Simulation summary

Ru(0001) surface with a 1/4 ML p(2×2) oxygen adlayer in hcp hollow sites, surface Ru atom (bonded to 2 H, O and 9 Ru; 1.1 Å below the adsorbate-free surface's top heavy atom) beside reacted AsH3 (split into As (on Ru) and 3 × H (on Ru)), coverage 0.99 per nm²
functional: RPBE ΔSCF on r2SCAN+rVV10 geometries
remark: its lab check passed, but had no case like this; other products may be lower
core-level Ru 3d5/2 binding energy (from the Fermi level, calibrated to one measured line): 280.00 eV
core-level Ru 3d5/2 binding-energy shift (relative to the substrate's own line): 0.00 eV